First-principles data

1. ZnSiSbP (I212121), same cell size and shape as ZnSiSbAs: MACE-MPA-0 (machine-learned potential) arithmetic mean of the Voigt and Reuss shear moduli 24.59 GPa, VRH-averaged elastic modulus E 62.54 GPa, VRH Poisson's ratio 0.272, polycrystalline longitudinal sound velocity 4.397 km s⁻¹, v_t (polycrystal) 2.462 km s⁻¹, Debye characteristic temperature from elastic data 278.3 K
2. KCuH3 (I4/mmm), same cell size and shape as KAuH3: PBEsol arithmetic mean of the Voigt and Reuss shear moduli 9.25 GPa, VRH-averaged elastic modulus E 19.76 GPa, second-order elastic constant C11 21.93 GPa, second-order elastic constant C12 -6.98 GPa, second-order elastic constant C13 4.91 GPa
3. Cs2SeI6 (Fm-3m): PET-MAD-S 1.6 (machine-learned potential) arithmetic mean of the Voigt and Reuss shear moduli 5.10 GPa, VRH-averaged elastic modulus E 13.09 GPa, second-order elastic constant C11 14.18 GPa, second-order elastic constant C12 8.02 GPa, second-order elastic constant C44 7.15 GPa, VRH Poisson's ratio 0.283
4. W6PtCu (P4/mmm): EAM (force field) arithmetic mean of the Voigt and Reuss shear moduli 32.60 GPa, VRH-averaged elastic modulus E 91.14 GPa, second-order elastic constant C11 210.8 GPa, second-order elastic constant C12 150.5 GPa, second-order elastic constant C13 155.8 GPa, second-order elastic constant C33 143.7 GPa